Calculated properties

According to TASK, orthorhombic Sc3IrO7 [C2221, #20] (remark: not the ground state) has an electronic density of states near the Fermi level (within about 0.4 eV) of 0.157 states/eV per atom, a spin polarisation in the vicinity of the Fermi level of -66.32 % and a largest on-site spin moment of 1.261 Bohr magnetons.
At the PBEsol level, the (10-11) surface of Ca4Ga2Al [R-3m] (13.1 Å film) shows a surface energy of 0.88 J/m^2.
According to optB86b-vdW, a neutral V_Mo center (next to 8 Mo) in cubic Mo7Ni [Im-3m, #229] (supercell of 32 atoms) (remark: doubtful: the average over energy may be far from the value at the Fermi level itself, and can even change the other way) has an electronic density of states near the Fermi level (within about 0.4 eV) of 0.981 states/eV per atom.
At the EAM (force field) level, the tetragonal TiAl8(001) surface [I4/mmm, #139] (5.8 Å thick film) shows a surface energy of 0.76 J/m^2.
According to LDA, trigonal KLi2LuSb2 [P-3m1, #164] (remark: doubtful: it includes the strain energy of another functional's geometry) has a formation energy from the elements of -0.74 eV atom⁻¹.
At the HSE06 level, a neutral Rh vacancy in V2RhC [P63/mmc] (32-atom cell) shows an electronic density of states near the Fermi level (within about 0.4 eV) of 0.535 states/eV per atom.
According to PET-OMat-S (machine-learned potential), cubic HfAuCuZn [F-43m, #216] (remark: without LO-TO splitting) has a highest phonon wavenumber at q = 0 (without LO–TO splitting) of 148 1/cm.
At the r2SCAN level, the orthorhombic Ag2SiSeTe2(010) surface [Cmc21, #36] (3.7 Å thick film) shows an E_vac − E_CBM of 3.66 eV.
At the r2SCAN level, a neutral Ti vacancy in CeTi2O6 [P-31m] (27-atom cell) shows a total spin magnetic moment of the cell of 4 Bohr magnetons and a largest on-site spin moment of 0.640 Bohr magnetons.
According to r2SCAN, the hexagonal Ca3CuIn3Si2(10-10) surface [P-62m, #189] (6.2 Å thick film) has an electronic density of states near the Fermi level (within about 0.2 eV) of 0.789 states/eV per atom.
According to TM, Mo substituting for Cr in TiCr2 [Fd-3m] (1 in 16) has an electronic density of states near the Fermi level (within about 0.4 eV) of 0.672 states/eV per atom.
At the PBEsol+D3 level, the (11-20) surface of Lu2O2Se [P-3m1] (3.7 Å film) shows an ionization energy of 4.86 eV.